Computed values

r2SCAN+rVV10 run on Zr3N2 (space group R-3c), (10-14) surface finished: surface formation energy = 2.51 J m-2
r2SCAN+rVV10, harmonic run on CuAu-ordered Ga2SbAs (space group P-4m2) finished: one-dimensional root-mean-square displacement of antimony at 298 K from dispersion-corrected r2SCAN = 0.0924 angstrom
Meep, on r2SCAN+U with the gap of HSE06 run on beta-ferrous molybdate finished: wire-grid polarizer extinction ratio at 365 nm = 2.2 dB, wire-grid polarizer transmittance at 365 nm = 90 %
r²SCAN run on Co5Al4Ge (space group R-3m) finished: K_0 = 187 GPa
HSE run on LiCu2PS4 (space group I-42m) finished: computed E_gap = 2.95 eV
HSE run on ScIn(BO3)2 (space group R-3) finished: computed E_gap = 5.98 eV
r2SCAN+rVV10 run on Ca2Pd3O8 (space group C2/m) finished: net spin moment = 0.00 μ_B/atom
r2SCAN+rVV10 run on LaGaGeH (space group P3m1) (remark: without scattering by electrons; metallic, and in good metals electrons carry most of the heat; the lattice part leaves out scattering by electrons, so may be too high) finished: lattice thermal conductivity κ_a at 300 K from r2SCAN BTE calculations = 3.41 W m⁻¹ K⁻¹, b-axis lattice thermal conductivity at 300 K from the Boltzmann transport equation with r2SCAN = 3.41 W m⁻¹ K⁻¹, κ_ph ∥ c (300 K, BTE, r2SCAN) = 2.12 W m⁻¹ K⁻¹, isotopically pure average lattice thermal conductivity at 300 K (r2SCAN, BTE) = 3.00 W m⁻¹ K⁻¹, phonon thermal conductivity κ_ph in the direction where it is highest, from the Boltzmann equation with r2SCAN at 300 K = 3.41 W m⁻¹ K⁻¹
r2SCAN+rVV10, from the Fermi surface run on Y3Ag (space group Pnma) finished: mean plasma energy ħω_p = 1.26 eV
r²SCAN run on ordered Cd0.8Zn0.2Te (space group I-4), (120) face finished: surface formation energy = 0.28 J m-2
HSE run on Ca5VO6 (space group C2/m) finished: computed E_gap = 3.16 eV
r2SCAN, with independent particles run on Fe8Co2Si (space group C2/m) finished: optical constant k of the film at 193 nm = 1.62, n (film, λ = 193 nm) = 1.35